Calculated properties

CuIn5Sr in P4/mmm, #123 was studied in DFT-r2SCAN, where its magnetization M equals 0.00 Bohr magnetons per atom.